Calculated properties

Crystal, Space group, Case, Functional, Remark, Result
MnCo3, P4/mmm, -, DFT (PBEsol), doubtful, density of states within about 0.4 eV of the Fermi level 1.254 states/eV per atom
Ca2PtRhSi2, "P-4m2, tetragonal", 1 + 1 superlattice, rVV10, -, density of states within about 0.4 eV of the Fermi level 0.572 states/eV per atom
Fe3Ni, C2/m, -, LAK, -, density of states within about 0.4 eV of the Fermi level 0.723 states/eV per atom; spin polarisation near the Fermi level -68.42 %; largest spin moment on one atom 2.832 μB
Hf6FeSe2, "P-62m, hexagonal", -, SCAN+rVV10, -, density of states within about 0.4 eV of the Fermi level 0.612 states/eV per atom
LiPdCu6, "P4/mmm, tetragonal", 1 + 1 superlattice, optB88-vdW, -, density of states within about 0.4 eV of the Fermi level 0.273 states/eV per atom
Ta2Zr2In2AlGa, "P4mm, tetragonal", 3 + 3 superlattice, HSE06 hybrid DFT, "doubtful: differences from other cells or methods may come from unequal k-meshes, smearings or other settings", density of states within about 0.4 eV of the Fermi level 0.353 states/eV per atom
La2Y2PTeSe2, P2/m, 2 + 2 superlattice, DFT (PBEsol), -, density of states within about 0.4 eV of the Fermi level 0.431 states/eV per atom
SrIr2B2, Fddd, -, r2SCAN meta-GGA, -, density of states within about 0.4 eV of the Fermi level 0.175 states/eV per atom
Hf2Ti2In, "Pmmm, orthorhombic", 1 + 1 superlattice, rSCAN, -, density of states within about 0.4 eV of the Fermi level 1.092 states/eV per atom
AgAuIn4, "P-3m1, trigonal", 4 + 4 superlattice, r2SCAN+SOC, -, density of states within about 0.4 eV of the Fermi level 0.324 states/eV per atom
V2Rh, C2/m, -, TM, -, density of states within about 0.4 eV of the Fermi level 1.036 states/eV per atom
ScZrP2, "R-3m, rhombohedral", -, HSE06 hybrid DFT, -, density of states within about 0.4 eV of the Fermi level 0.305 states/eV per atom
AgNiIn2, "P-6m2, hexagonal", -, optB86b-vdW, -, density of states within about 0.4 eV of the Fermi level 0.508 states/eV per atom
niobium(IV) carbide (NbC), "P-6m2, hexagonal", -, DFT-LDA, -, density of states within about 0.4 eV of the Fermi level 0.760 states/eV per atom
Ta3W3Au2, "R32, rhombohedral", 1 + 1 superlattice, SCAN, -, density of states within about 0.4 eV of the Fermi level 1.002 states/eV per atom
HfTiAg2, P21/m, 2 + 2 superlattice, r2SCAN-L, "doubtful: the average over energy may be far from the value at the Fermi level itself, and can even change the other way", density of states within about 0.4 eV of the Fermi level 0.509 states/eV per atom
Zr2Pd4ZnGa, "P-6m2, hexagonal", 2 + 2 superlattice, r2SCAN meta-GGA, -, density of states within about 0.4 eV of the Fermi level 0.531 states/eV per atom
BaSrAu2P2, "Pmm2, orthorhombic", 2 + 2 superlattice, DFT (PBEsol), -, density of states within about 0.4 eV of the Fermi level 0.259 states/eV per atom
Ba4PbP, P4/mmm, -, HSEsol, -, density of states within about 0.4 eV of the Fermi level 0.435 states/eV per atom
NbMoB4, "P6/mmm, hexagonal", 1 + 1 superlattice, DFT (PBEsol), -, density of states within about 0.4 eV of the Fermi level 0.391 states/eV per atom
rutile vanadium dioxide, "P42/mnm, tetragonal", -, DFT-LDA, -, density of states within about 0.4 eV of the Fermi level 0.672 states/eV per atom; spin polarisation near the Fermi level 45.52 %; largest spin moment on one atom 0.692 μB
Ti2In2N, "R-3m, rhombohedral", -, DFT-LDA, -, density of states within about 0.4 eV of the Fermi level 0.549 states/eV per atom
scandium monotelluride (ScTe), "P63/mmc, hexagonal", -, mBEEF, -, density of states within about 0.4 eV of the Fermi level 0.684 states/eV per atom
Pd2AlGa, P4/mmm, 3 + 3 superlattice, DFT-LDA, -, density of states within about 0.4 eV of the Fermi level 0.342 states/eV per atom